Computed values

Crystal; Space group; Case; Functional; Remark; Result
4H-SiC; P63mc, #186; Ti_{Si}-P_{C} pair, 4H polytype, charge +1, on the C site with 4 Si at 1.89 Å and the Si site with 4 C at 1.88 to 1.89 Å, atom: Ti with 4 C at 1.98 to 2.31 Å, 1 P at 2.39 Å and 3 Si at 2.64 Å, part of the defect; r2SCAN ΔSCF; such values missed their lab check, which had only other elements; "core-level Ti 2p binding-energy shift (relative to Ti on Si's site at charge 0) 0.04 eV; initial-state part of the Ti 2p shift (relative to Ti on Si's site at charge 0) 0.10 eV; final-state (screening) part of the Ti 2p shift (relative to Ti on Si's site at charge 0) -0.06 eV"
orthorhombic Hf0.5Zr0.5O2 sandwiched between two TiN(111) electrodes; -; "Ti atom (bonded to 3 N at 2.07 to 2.13 Å, 1 O at 2.16 Å and 1 Hf at 3.43 Å; 2.0 Å from the defect's centre; in the electrode's outer plane that the polarization points away from) at an O vacancy (1.4 Å outside the electrode's outer plane that the polarization points away from) in a stack"; PBEsol ΔSCF on r2SCAN geometries; "atoms' shifts narrowly missed their lab check; one small model of the interface; the stack's own moments are left out"; "core-level Ti 2p binding-energy shift (relative to the same atom without the defect) -0.21 eV; initial-state part of the Ti 2p shift (relative to the same atom without the defect) -0.24 eV; final-state (screening) part of the Ti 2p shift (relative to the same atom without the defect) 0.03 eV"
c-In2O3; -; Ti_{In}-Ga_{In} pair, charge +1, on the In site with 6 O at 2.13 to 2.23 Å, atom: Ti with 6 O at 1.86 to 2.17 Å, part of the defect; PBEsol ΔSCF on r2SCAN geometries; such values missed their lab check, which had only other elements; core-level Ti 2p binding-energy shift (relative to Ti on In's site at charge +1) -0.13 eV
TiN(001)/m-ZrO2(010)/TiN(001) stack; -; "Ti atom (bonded to 5 N at 2.02 to 2.19 Å and 1 Cl at 2.54 Å; bonded to the added Cl; in the electrode's outer plane) at Cl on O's site (2.3 Å into the monoclinic ZrO2(010) from the electrode's outer plane) in a stack"; LAK ΔSCF on r2SCAN geometries; "atoms' shifts narrowly missed their lab check; one small model of the interface; the stack has a lower, rebuilt form; includes a wider rearrangement of the stack; the stack's own moments are left out"; core-level Ti 2p binding-energy shift (relative to the same atom without the defect) -0.20 eV